When chalcopyrite AgGaSe2 (at the r²SCAN equilibrium geometry) is calculated with G0W0@r2SCAN, plus r2SCAN's shift by spin-orbit coupling, the calculated electronic band gap is 1.63 eV. Experiment gives it a band gap of 1.8 eV (chalcopyrite, 298 K).
When copper beryllium gallium selenide (CuBe2GaSe4) [I-42m] is calculated with GW (G0W0@r2SCAN), the calculated electronic band gap is 3.09 eV.
When cesium cobalt plutonium chloride (CsCoPuCl6) [P21] is calculated with HSE06, the calculated electronic band gap is 3.57 eV.
We ran GW (G0W0@r2SCAN) on ErPtSb [F-43m] (remark: 4f levels left out) and found that its calculated electronic band gap is 0.41 eV.
We ran HSE06 on a substitutionally disordered alloy of MgAl1.75V0.25O4 [Fd-3m] and found that its calculated electronic band gap is 3.31 eV.
When cesium vanadium bromide (CsV2Br8) [P-1] is calculated with HSE06, the calculated electronic band gap is 0.65 eV.
We ran G0W0@HSE06 on silver vanadium oxide (Ag3VO4) [C2/c] (at the r²SCAN equilibrium geometry) and found that its calculated electronic band gap is 2.70 eV.
We ran HSE06 on sodium vanadium bromide (NaV2Br8) [C2/m] and found that its calculated electronic band gap is 0.25 eV.
When silver plutonium oxide (AgPuO4) [Cmmm] is calculated with HSE06, the calculated electronic band gap is 0.71 eV.
We ran HSE06 on sodium chromium plutonium telluride (Na3CrPu2Te6) [C2/m] and found that its calculated electronic band gap is 0.87 eV.
When Cu2InGaSe4 [I-42m] is calculated with GW (G0W0@HSE06), the calculated electronic band gap is 1.13 eV.
We ran HSE06 on potassium sodium cerium oxide (K4NaCe3O8) [R-3m] and found that its calculated electronic band gap is 0.43 eV.
We ran HSE06 on Sr4SbSe2 [Cmcm] and found that its calculated electronic band gap is 0.63 eV.
We ran HSE06 on a random alloy of SrRuAsO6 [P-31m] and found that its calculated electronic band gap is 2.43 eV.
We ran G0W0@r2SCAN, plus r2SCAN's shift by spin-orbit coupling on chalcopyrite CuGaTe2 (after r2SCAN+rVV10 structural relaxation) and found that its calculated electronic band gap is 1.23 eV. As measured, CuGaTe2 (I-42d) has a band gap of 1.18 eV (chalcopyrite).
We ran HSE06 on strontium americium vanadium oxide (Sr2AmVO6) [Fm-3m] and found that its calculated electronic band gap is 1.26 eV.